gaseous BCl2(OPh), name: dichloro(phenoxy)borane by ωB97M-V//ωB97X-D3(BJ) → proportion of B 2p character in the extra electron's orbital in the optimised anion structure 38 %, proportion of B 2s character in the extra electron's orbital in the optimised anion structure 19 %, proportion of Cl 3p character in the extra electron's orbital in the optimised anion structure 18 %, proportion of O 2p character in the extra electron's orbital in the optimised anion structure 6 %, proportion of C 2p character in the extra electron's orbital in the optimised anion structure 5 %, excess-electron orbital weight outside the occupied free-atom shells (relaxed anion) 14 %
gaseous B(SiH3), name: (silyl)boron by ωB97M-V//ωB97X-D3(BJ) → proportion of B 2p character in the extra electron's orbital in the optimised anion structure 82 %, proportion of H 1s character in the extra electron's orbital in the optimised anion structure 9 %, excess-electron orbital weight outside the occupied free-atom shells (relaxed anion) 5 %, root-mean-square (RMS) radius of the orbital occupied by the extra electron in the geometry-optimized anion 1.9 Å
gaseous BBr2I, name: dibromoiodoborane by ωB97M-V//ωB97X-D3(BJ) → proportion of B 2p character in the extra electron's orbital in the optimised anion structure 39 %, proportion of Br 4p character in the extra electron's orbital in the optimised anion structure 20 %, proportion of B 2s character in the extra electron's orbital in the optimised anion structure 16 %, proportion of I 5p character in the extra electron's orbital in the optimised anion structure 12 %, excess-electron orbital weight outside the occupied free-atom shells (relaxed anion) 13 %, root-mean-square (RMS) radius of the orbital occupied by the extra electron in the geometry-optimized anion 2.0 Å
gaseous BMeI, name: iodo(methyl)boron by ωB97M-V//ωB97X-D3(BJ) → proportion of B 2p character in the extra electron's orbital in the optimised anion structure 38 %, proportion of B 2s character in the extra electron's orbital in the optimised anion structure 32 %, proportion of I 5p character in the extra electron's orbital in the optimised anion structure 14 %, proportion of H 1s character in the extra electron's orbital in the optimised anion structure 4 %, excess-electron orbital weight outside the occupied free-atom shells (relaxed anion) 7 %, root-mean-square (RMS) radius of the orbital occupied by the extra electron in the geometry-optimized anion 2.0 Å
gaseous BH2Br, name: bromoborane by ωB97M-V//ωB97X-D3(BJ) → proportion of B 2p character in the extra electron's orbital in the optimised anion structure 78 %, proportion of Br 4p character in the extra electron's orbital in the optimised anion structure 10 %, proportion of B 2s character in the extra electron's orbital in the optimised anion structure 5 %, excess-electron orbital weight outside the occupied free-atom shells (relaxed anion) 6 %, root-mean-square (RMS) radius of the orbital occupied by the extra electron in the geometry-optimized anion 1.9 Å
gaseous BCl2Br, name: bromodichloroborane by ωB97M-V//ωB97X-D3(BJ) → proportion of B 2p character in the extra electron's orbital in the optimised anion structure 38 %, proportion of B 2s character in the extra electron's orbital in the optimised anion structure 18 %, proportion of Cl 3p character in the extra electron's orbital in the optimised anion structure 18 %, proportion of Br 4p character in the extra electron's orbital in the optimised anion structure 10 %, excess-electron orbital weight outside the occupied free-atom shells (relaxed anion) 15 %, root-mean-square (RMS) radius of the orbital occupied by the extra electron in the geometry-optimized anion 1.9 Å
gaseous BBr2(SH), name: dibromo(sulfanyl)borane by ωB97M-V//ωB97X-D3(BJ) → proportion of B 2p character in the extra electron's orbital in the optimised anion structure 45 %, proportion of Br 4p character in the extra electron's orbital in the optimised anion structure 20 %, proportion of B 2s character in the extra electron's orbital in the optimised anion structure 10 %, proportion of H 1s character in the extra electron's orbital in the optimised anion structure 8 %, excess-electron orbital weight outside the occupied free-atom shells (relaxed anion) 15 %, root-mean-square (RMS) radius of the orbital occupied by the extra electron in the geometry-optimized anion 1.9 Å
gaseous BH(CO), name: carbonylhydridoboron by ωB97M-V//ωB97X-D3(BJ) → proportion of B 2p character in the extra electron's orbital in the optimised anion structure 51 %, proportion of O 2p character in the extra electron's orbital in the optimised anion structure 24 %, proportion of C 2p character in the extra electron's orbital in the optimised anion structure 21 %, excess-electron orbital weight outside the occupied free-atom shells (relaxed anion) 4 %, root-mean-square (RMS) radius of the orbital occupied by the extra electron in the geometry-optimized anion 1.7 Å